{"formula": "YCo6Ge6", "sg": "P6/mmm", "xc": "PET-OMat-S (machine-learned potential)", "volume [Å³ per atom]": 13.6}
{"formula": "TiZrSeS3O2", "case": "two-dimensional structure", "xc": "HSE06", "remark": "doubtful", "ionization potential [eV]": 5.76}